Compound, Case, Theory, Remark, C_Q (e²qQ/h) of ²H [MHz], Quadrupole asymmetry parameter η
amorphous In-Ga-Zn oxide (In:Ga:Zn = 2:3:1), "H atom (neighbours Ga at 1.57 Å (which has 3 O), In at 2.36 Å (5 O); nearest O at 2.48 and 2.67 Å) at an O vacancy holding one H (charge -1; as H on metal; the missing O was bonded to 2 In, 1 Ga and 1 Zn; nearest metals In at 2.1 Å, Zn at 2.1 Å, Ga at 2.3 Å, In at 2.9 Å and Ga at 3.4 Å)", r²SCAN, "such values missed their lab check, which had only other elements; a learned potential made the glass; it may ionize in a larger cell; metals trap two of the electrons, and in HSE06 such forms are almost never as stable as charge +1", 0.068, 0.20
amorphous In-Ga-O with In:Ga = 2:1, "H atom (of a hydroxyl; nearest O at 0.974 and 1.87 Å; its O has In at 2.19 Å (which has 6 O), In at 2.20 Å (6 O), In at 2.34 Å (4 O)) at interstitial H (charge -1; as a hydroxyl; nearest metals In at 2.5 Å, Ga at 2.6 Å, In at 2.6 Å, In at 2.7 Å and In at 3.3 Å)", LAK on r2SCAN geometries, "such values missed their lab check, which had only other elements; a learned potential made the glass; metals trap two of the electrons, and in HSE06 such forms are almost never as stable as charge +1", 0.269, 0.05
amorphous In-Ga-O with In:Ga = 1:2, "H atom (of a hydroxyl; nearest O at 0.975 and 2.26 Å; its O has Ga at 1.88 Å (which has 4 O), In at 2.21 Å (5 O)) at interstitial H (charge -1; as a hydroxyl; nearest metals Ga at 2.4 Å, Ga at 2.5 Å, Ga at 2.8 Å, In at 2.9 Å and In at 3.2 Å)", LAK on r2SCAN geometries, "such values missed their lab check, which had only other elements; a learned potential made the glass; metals trap two of the electrons, and in HSE06 such forms are almost never as stable as charge +1; includes a lasting rearrangement of the glass", 0.266, 0.08
amorphous Ga-Zn oxide (Ga:Zn = 2:1), "H atom (of a hydroxyl; nearest O at 0.975 and 1.93 Å; its O has Ga at 1.91 Å (which has 5 O), Zn at 1.94 Å (4 O)) at interstitial H (charge +1; as a hydroxyl; nearest metals Zn at 2.3 Å, Ga at 2.4 Å, Ga at 2.9 Å, Zn at 3.0 Å and Ga at 3.1 Å)", HSE06 on r2SCAN geometries, "such values missed their lab check, which had only other elements; a learned potential made the glass; includes a lasting rearrangement of the glass", 0.264, 0.11